First-principles data

According to DFT-PBEsol, PdSeO₄ (C2/c) has an elastic Debye temperature of 207.6 K.
At the DFT-HSE06 level, RhPd2Sn (P4/mmm) shows a lowest optical phonon at the zone centre (negative if imaginary) of 113.5 cm⁻¹.
At the DFT-HSE06 level, ordered Hg₀.₅Zn₀.₅Se₀.₅S₀.₅ (Cc) (+2.4% axial strain along [010] at fixed cross-section) shows a mean distance to the nearest neighbour of 2.454 Å, a shortest distance from Hg to its first shell of neighbours of 2.587 Å and a longest distance from Hg to its first shell of neighbours of 2.680 Å.
At the DFT-PBEsol level, Ca₂AgAu (Fm3̄m) shows a density of states within about 0.2 eV of the Fermi level of 0.691 states/eV per atom, a mean Fermi velocity of 6.378 10⁵ m/s, a shear modulus (Hill average) of 21.30 GPa, a Young's modulus (Hill average) of 55.92 GPa, an elastic constant C11 of 71.07 GPa and an elastic constant C12 of 39.06 GPa.
At the DFT-r2SCAN level, Na₃Hg₂In₃Te₈ (P4̄) shows a volume of 38 Å³/atom.
According to r2SCAN+SOC, MgRuGa (Cmcm) has a density of states within about 0.2 eV of the Fermi level of 0.424 states/eV per atom.
According to DFT (LDA), AgGaPH (P3m1) (remark: without LO-TO splitting) has a highest zone-center phonon frequency of 1378 cm-1.
According to AM05, Cs₂ScInI₄Br₂ (P1̄) (remark: doubtful: it includes the strain energy of another functional's geometry) has a formation energy of -1.4 eV/atom.